rev-vdW-DF2 predicts that a 5-layer stack of BN in Ab Ca Ac Ba Ab stacking (sites lettered from the bottom, anions in capitals) (remark: not checked against measurements) has a perpendicular separation of neighbouring atomic planes across the gap between layers 1 and 2 from the bottom of 3.269 Å, a perpendicular separation of neighbouring atomic planes across the gap between layers 2 and 3 from the bottom of 3.275 Å, a perpendicular separation of neighbouring atomic planes across the gap between layers 3 and 4 from the bottom of 3.259 Å and a perpendicular separation of neighbouring atomic planes across the gap between layers 4 and 5 from the bottom of 3.285 Å. HISS gives Zn on the In site in IGZO in P2/m, #10 (with its cations ordered, on the In site with 6 O neighbours at a mean 2.19 Å, net spin 2 μB at charge +1 and 1 μB at charge 0) a total mass-weighted distortion ΔQ (+1/0) of 10.46 amu^½ Å and a maximum atomic displacement between charge states +1 and 0 of 1.09 Å. r2SCAN + T-matrix and Boltzmann transport gives a substitutional Ta impurity at the In site in cubic indium oxide (C2-symmetric In site, charge +2, no free-carrier scattering, 1e20 defects/cm³) (remark: this method missed its lab check on dopants that give free carriers; the defect's scattering is probably a little low) a lattice thermal conductivity reduction at room temperature of 10 % and an excess thermal resistivity at room temperature of 8.3 m K/kW. r2SCAN-D4//ωB97X-D3(BJ) gives the gas-phase ion-pair formation e⁻ + InF(NH2)2 → InF(NH2)⁺ + NH2⁻ + e⁻ (remark: not checked against measurements) a thermodynamic threshold (T = 0 K) of 10.01 eV. RPBE//rev-vdW-DF2 predicts that Co(CO)(NO)* dissociation into Co(NO)* and CO* on the Al/Co-terminated CoAl(110) surface (remark: may include the slab's own magnetism; the top lies below the separated reactants or products) has an E_a from the adsorbed reactant of -0.03 eV. rev-vdW-DF2 gives the band of the O-H stretch of hydrogen-bonded OH bonded to Si (the 2nd highest in wavenumber of 3 such; one mode per cell) at the reacting site after the step O-H* + Si(nPr)(OMe)3 → O-Si(nPr)(OMe)2* + MeOH on α-cristobalite SiO2(101) with 4.9 single silanols per nm² (1.6 nm² cell) (remark: not checked against measurements; the product may have lower forms) an I_IR per cell (E ⊥ surface) of 130 km/mol. LDA predicts that wurtzite Al0.75Sc0.25N co-doped with 4.17% C and 4.17% O on the anion sublattice (stress-free, one quasi-random Al36Sc12C2N44O2 cell) (remark: the same calculation in r2SCAN+rVV10 missed its lab check) has a high-frequency dielectric constant perpendicular to the c axis of 5.20 and an ε_∞,∥ of 5.66. DD-r2SCAN predicts that the O interstitial in alpha-gallium nitride (net spin 1 μB at charge -1 and 0 μB at charge -2, in a metastable form at charge -2) (remark: one charge is never the lowest (negative U); such barriers missed their lab check, and real ones can be far lower) has a ΔE_b for electron capture, q = -1 (classical, from potential energy curves along the configuration coordinate) of 0.06 eV, an electron capture barrier from Marcus theory (initial charge state -1) of 0.04 eV and an activation barrier for capture of a hole at charge -2, Marcus model of 0.42 eV.